DFT results

trigonal HgSiN₂ (space group P3m1) (at a pressure of 10 GPa) was studied in PBE (remark: doubtful), where its DOS near E_F (about ±0.2 eV) equals 0.075 states/eV per atom.